With RPA+ on HSE06's orbitals, we obtain for diffusion of nitrogen-site carbon via nitrogen vacancies in BN (zinc-blende, neutral) (remark: this method missed its lab check) a migration barrier (in all three dimensions) of 7.37 eV.